Calculated properties

Task: estimate the PET-MAD-S 1.6 (machine-learned potential) result for orthorhombic PbCsCl2F [Cmmm] (remark: doubtful: the cell and its end members may not have kept one structure).
Answer: ΔE_mix vs. Amm2 CsPbF3 and Amm2 CsPbCl3 10.91 meV/atom